Computed values

Compound & Symmetry & Case & Functional & Remark & Result \\
\hline
Mo$_3$VS$_6$Se$_2$ & Imm2, orthorhombic & Te substitutional on Se (Te$_\text{Se}$), 1 in every 4 substituted & r2SCAN+D3(BJ)-ATM & doubtful & mean density of states in a window of roughly ±0.4 eV centred on E$_F$ 0.328 states/eV per atom \\
Ir$_2$CuAl$_4$ & R$\bar{3}$m, rhombohedral & neutral Al monovacancy (V$_\text{Al}$) (10-fold site), 49-atom supercell & TASK & - & mean density of states in a window of roughly ±0.4 eV centred on E$_F$ 0.206 states/eV per atom \\
Np$_2$Pt$_2$In & P4/mbm, tetragonal & Hf substitutional on Np (Hf$_\text{Np}$), 1 in every 12 substituted & PBEsol & not the ground state & mean density of states in a window of roughly ±0.4 eV centred on E$_F$ 2.514 states/eV per atom; spin polarization ratio near the Fermi energy 75.28 %; total spin magnetic moment of the cell 39.84 μ_B; highest spin moment of any atom 3.263 μ_B \\
L12 TaCo$_3$ & Pm$\bar{3}$m, cubic & Bi substitutional on Ta (Bi$_\text{Ta}$), 1 in every 8 substituted & optB88-vdW & - & mean density of states in a window of roughly ±0.4 eV centred on E$_F$ 1.035 states/eV per atom \\